DFT results

| Compound | System | Functional | Remark | Initial-state indium 1s core-electron binding energy minus its mean value in the film without defects [eV] | In 1s BE shift (initial state only, same atom, defective minus pristine) [eV] |
|---|---|---|---|---|---|
| InGaZnO<sub>4</sub> in the amorphous phase | In atom (bonded to 5 O; to 6 O without the defect; 2.73 Å from the defect) at interstitial H (charge +1; as a hydroxyl; nearest metals Ga at 2.5 Å, In at 2.6 Å, In at 2.7 Å, In at 2.9 Å and Ga at 2.9 Å) | r2SCAN | not checked against measurements; a learned potential made the glass; includes a lasting rearrangement of the glass; without the cell's charged background, about 0.2 eV higher per unit of positive charge; with the core hole its sign may differ | -0.32 | -0.26 |